Simulation summary

formula & case & theory & remark & result \\
\hline
aqueous cleavage of the In-N bond of [In(OH)3-NH2]⁻ (a cluster model of InN in an alkali) by F⁻ & 3 further explicit waters, etchant at 1 mol/L, a path on which the metal first binds the new group & LC-ωPBE-D3(BJ)/SMD//B3LYP-D4 & this method missed its lab check; the change with temperature is unreliable; continuum solvation is poor at so high a charge; the metal has fewer neighbors than in many solids, so may react far more easily than its film; the metal may hold too few waters; ωB97M-V's barriers on metals are below measured ones & log10 of the per-bond transition state theory rate in s⁻¹ at 80 °C in 1 M etchant 8.7 \\
the aqueous oxidation of the Ge-H bond of Ge(GeH3)2F-H (a cluster model of germanium) by peracetic acid & 3 further explicit waters, etchant at 1 mol/L, multistep oxidation & PBE0-D3(BJ)/SMD//B3LYP-D4 & this method missed its lab check; the change with temperature is unreliable; B3LYP-D4 and ωB97M-V disagree, so the saddle may be misplaced; ωB97M-V's barriers for Ge and SiGe are far above those from measured etch rates & log10 of the per-bond transition state theory rate in s⁻¹ at 80 °C in 1 M etchant -3.2 \\
reaction Si(OH)3-OAl(OH)2(H2O) + HF (aqueous Si–O cleavage, Al silicate cluster model) & 3 further explicit waters, etchant at 1 mol/L, associative path & PBE0-D3(BJ)/SMD//B3LYP-D4 & this method missed its lab check; the change with temperature is unreliable; the metal has fewer neighbors than in many solids, so may react far more easily than its film; the metal may hold too few waters; forms with a further bridge, which can be much lower, were left out & log10 of the per-bond transition state theory rate in s⁻¹ at 80 °C in 1 M etchant 3.0 \\
the aqueous cleavage of the Hf-N bond of Hf(OH)3-NHHf(OH)3 (a cluster model of the oxidised surface of a nitride of Hf) by H2O2 (keeping its O-O bond) & 3 further explicit waters, etchant at 1 mol/L, a path on which the metal first binds the new group & PBE0-D3(BJ)/SMD//B3LYP-D4 & this method missed its lab check; the change with temperature is unreliable; the metal has fewer neighbors than in many solids, so may react far more easily than its film; the metal may hold too few waters; ωB97M-V's barriers on metals are below measured ones; forms with a further bridge, which can be much lower, were left out & log10 of the per-bond transition state theory rate in s⁻¹ at 80 °C in 1 M etchant 4.3 \\
HF2⁻ attack on a Sn(OH)3-OSn(OH)3 cluster representing SnO2 with Sn–O bond rupture in aqueous medium & 3 further explicit waters, etchant at 1 mol/L, a path on which the metal first binds the new group & ωB97M-V/C-PCM//B3LYP-D4 & this method missed its lab check; the change with temperature is unreliable; the metal has fewer neighbors than in many solids, so may react far more easily than its film; the metal may hold too few waters; ωB97M-V's barriers on metals are below measured ones; forms with a further bridge, which can be much lower, were left out & log10 of the per-bond transition state theory rate in s⁻¹ at 80 °C in 1 M etchant 4.9 \\
aqueous reaction between the OH⁻ anion and Si(OH)2F-F that breaks the Si–F bond & 3 further explicit waters, etchant at 1 mol/L, associative path & r2SCAN-D4/SMD//B3LYP-D4 & this method missed its lab check; the change with temperature is unreliable & log10 of the per-bond transition state theory rate in s⁻¹ at 80 °C in 1 M etchant 5.3 \\
AlN etching by aqueous HF2⁻ plus NH4⁺ (cluster Al(OH)2(H2O)-NHAl(OH)2(H2O), Al-N bond broken) & 3 further explicit waters, etchant at 1 mol/L, its parts already together, a path on which the metal first binds the new group & ωB97M-V/C-PCM//B3LYP-D4 & this method missed its lab check; the change with temperature is unreliable; the metal has fewer neighbors than in many solids, so may react far more easily than its film; the metal may hold too few waters; ωB97M-V's barriers on metals are below measured ones; forms with a further bridge, which can be much lower, were left out & log10 of the Eyring rate constant per bond (s⁻¹) at 80 °C and 1 M preassociated etchant 7.5 \\
Si–O cleavage reaction Si(CH3)(OH)2–OSiH3 + H2O in aqueous solution (ethylenediamine-assisted, cluster model of low-k OSG) & 3 further explicit waters, etchant at 1 mol/L, associative path & ωB97M-V/C-PCM//B3LYP-D4 & this method missed its lab check; the change with temperature is unreliable & log10 of the per-bond transition state theory rate in s⁻¹ at 80 °C in 1 M etchant 2.2 \\